* Tl2ScInSe4 (P2/m, #10): WC (remark: doubtful: it includes the strain energy of another functional's geometry) formation energy -0.84 eV/atom